Simulation summary

| compound | symmetry | case | method | remark | result |
|---|---|---|---|---|---|
| NiPt2Hf | P4/mmm | Sc atom occupying a Hf lattice site (ScHf), substitution level 1/8 | PET-OMat-S (machine-learned potential) | - | substitution energy E_sub -0.15 eV |
| europium(II) iodide(001) | Pnma | 8.2 Å thick film | GGA-PBEsol | - | ionisation energy 3.61 eV |
| Li6AsBi | Amm2 | - | r²SCAN | - | mean atomic volume 18.3 Å3/atom |
| Na3LiCa4Tl4Sn4 | P-43m | - | r²SCAN | doubtful: the gap is so narrow that the bands may be inverted | directional harmonic mean hole mass ⟨1/mh*⟩⁻¹ 0.092 m_0 |
| Zr6C3N2 | C2/m | - | r²SCAN+D3(BJ) | - | average DOS within approximately ±0.4 eV of the Fermi level 0.296 states/eV per atom |
| neptunium monotelluride | Fm-3m | Y atom occupying a Np lattice site (YNp), substitution level 1/16 | GGA-PBEsol | - | average DOS within approximately ±0.4 eV of the Fermi level 3.195 states/eV per atom; degree of spin polarisation around EF 85.96 %; total magnetization of the cell 66.73 μ_B; largest local spin magnetic moment μ_spin 3.895 μ_B |
| PdPtTe3S | - | Au atom occupying a Pt lattice site (AuPt) in a sheet, substitution level 1/4 | r²SCAN | doubtful: it includes the strain energy of another functional's geometry | substitution energy E_sub 1.41 eV |
| ZnBeSe2(010) | Pmn21 | 7.6 Å thick film | HSE | - | surface energy σ 0.39 J/m^2 |
| GaCuMg6O8 | P4/mmm | neutral Mg vacancy (VMg) (site 1 of 3), 32-site supercell, all Δμ = 0 relative to the elemental phases | DFT-LDA | doubtful: it includes the strain energy of another functional's geometry | energy of formation 5.02 eV |
| TlHSnF6 | P1 | neutral Tl vacancy (VTl), 36-site supercell, all Δμ = 0 relative to the elemental phases | GGA-PBEsol | - | energy of formation 3.55 eV |
| CoZrSi(010) | Pnma | 7.6 Å thick film | DFT-LDA | - | average DOS within approximately ±0.2 eV of the Fermi level 0.897 states/eV per atom |
| Cu2AgSbS4 | I-42m | neutral native Cu interstitial (Cu_{i}), calculated in a cell of 32 atoms | r²SCAN | - | largest displacement magnitude among host-lattice atoms 0.297 angstrom |